Simulation summary

crystal & space group & case & functional & remark & ionization potential [eV] & measured \\
\hline
ordered In$_{0.5}$Ga$_{0.5}$S & R3m & two-dimensional (2D) nanosheet, 3 layers & PBE+D3(BJ) & doubtful & 6.31 & - \\
(100)-oriented rutile germania surface & P4$_{2}$/mnm & 11.1 Å film & DFT-PBEsol & - & 8.35 & - \\
(10$\bar{1}$0)-oriented wurtzite zinc(II) selenide surface & P6$_{3}$mc & 13.8 Å film & DFT (r2SCAN) & - & 5.93 & ZnSe (phase not stated): ionisation energy = 6.82 eV (photothreshold) \\
(11$\bar{2}$0)-oriented GaAlNAs surface & P3m1 & 3.6 Å film & DFT-PBEsol & - & 5.51 & - \\